Computed values

r2SCAN+rVV10 gives a free-standing Hf0.5Zr0.5O2 slab (parent phase: polar orthorhombic Pca21, orientation: (001), cation layers: 8) (polar axis along c, alternating Hf and Zr planes, 1 OH⁻ adsorbed on the positive surface and 1 H⁺ on the negative surface per 26 Å² cell) (remark: not checked against measurements) a mean cation Bader charge in cation layer 7 (counted from the polarization's positive face) of 2.67 e and a mean cation Bader charge in cation layer 8 (counted from the polarization's positive face) of 2.62 e.

r2SCAN+rVV10 gives a free-standing (111) film of 8 cation layers cut from cubic P-43m HfO2 (bare, held to its symmetry) (remark: not checked against measurements; keeps its phase only while its symmetry is held) a mean cation Bader charge in cation layer 7 (counted from the face with the higher vacuum level) of 2.69 e and a mean cation Bader charge in cation layer 8 (counted from the face with the higher vacuum level) of 2.67 e.